{"compound": "CoMnB₄", "space_group": "Pmm2", "method": "DFT-PBEsol", "lattice constant a [Å]": 2.809, "lattice constant b [Å]": 4.337, "lattice constant c [Å]": 3.743, "density [g/cm³]": 5.721, "mean distance to the nearest neighbour [Å]": 1.877, "shortest distance from Mn to its first shell of neighbours [Å]": 2.037}
{"compound": "SnAs₂S₂Te₂", "space_group": "I-4m2", "method": "DFT (LDA)", "computed band gap [eV]": 0.0}